Simulation summary

compound & symmetry & theory & formation energy per atom [eV per atom] & expt. \\
\hline
Bi2 Cd1 S4 & C2/m & r2SCAN meta-GGA & -0.53 & - \\
tetragonal beta-bismuth trioxide & - & r2SCAN meta-GGA & -1.27 & Bi2O3 (P21/c): formation enthalpy -577 kJ/mol, or -1.196 eV/atom (298 K) \\
As2 P7 Sn12 & P3m1 & r2SCAN meta-GGA & 0.01 & - \\
Cu1 Sc1 Si1 & Pnma & DFT (PBE) & -0.67 & - \\
lutetium monotelluride & P-6m2 & r2SCAN meta-GGA & -1.30 & - \\
Ta2 Te6 Ti1 & P-31m & r²SCAN+rVV10 & -0.54 & - \\
Ir1 Mg1 Rh6 & Fm-3m & DFT (PBEsol) & -0.15 & - \\
CaHgOBr2 & P21/m & r²SCAN+rVV10 & -1.65 & - \\
H3 Pd1 Y1 & Cmcm & r2SCAN meta-GGA & -0.61 & - \\
Au1 Ge4 Rb3 & Pmmn & HSE06 hybrid DFT & -0.25 & - \\
I1 P1 Y1 & C2/m & rev-vdW-DF2 & -1.25 & - \\
magnesium germanium diarsenide & I-42d & HSE06 hybrid DFT & -0.34 & - \\
Na2 O1 P1 S2 & C2/m & r²SCAN+rVV10 & -1.39 & - \\
Br1 H4 Li3 N2 & Immm & r2SCAN meta-GGA & -0.76 & - \\
NaLiV2O6 & C2/c & r²SCAN+rVV10 & -2.54 & - \\
Ba3 In2 O9 W1 & P-3m1 & r2SCAN meta-GGA & -2.61 & - \\
Ge1 Rh1 Sc1 & Pnma & r²SCAN+rVV10 & -1.06 & - \\
Au1 Br1 Cl2 Rb1 & C2/m & r²SCAN+rVV10 & -1.15 & - \\
CuGaCl4 & P-42c & rev-vdW-DF2 & -1.03 & - \\
H5 Y4 & P-42m & r2SCAN meta-GGA & -0.64 & - \\
La2 Mg1 O6 Zr1 & C2/m & r2SCAN meta-GGA & -3.59 & - \\
Hg1 I5 Sc1 & I-4 & r²SCAN+rVV10 & -0.88 & - \\
F2 O1 Sn2 & P2_1/m & r²SCAN+rVV10 & -2.03 & - \\
Au1 Ba1 Li1 S2 & P3m1 & r²SCAN+rVV10 & -1.33 & - \\